## MgSnSe2 in P-6m2
PBEsol results
electronic density of states near the Fermi level (within about 0.2 eV): 0.051 states/eV per atom
polycrystalline shear modulus in the Voigt-Reuss-Hill approximation: 9.89 GPa
aggregate Young's modulus Y (VRH): 27.64 GPa
elastic stiffness coefficient c11: 60.04 GPa
elastic stiffness coefficient c12: 57.59 GPa
elastic stiffness coefficient c13: 14.64 GPa

## La₂Pd₃PtAgGa₃ in Cm
HSE06 results
electronic density of states near the Fermi level (within about 0.4 eV): 0.433 states/eV per atom